Computed values

formula  space group  functional  nearest-neighbour bond length d(V–Br) [Å]  nearest-neighbour bond length d(Fr–Br) [Å]
hexagonal Br₉Fr₃V₂  P6₃/mmc, hexagonal  r²SCAN+U+rVV10  2.47  3.79